crystal	space group	system	method	computed electronic band gap [eV]
Ba2Sc2Sb2P	I4/mmm	(100) surface, 7.4 Å film	DFT-PBEsol	0.00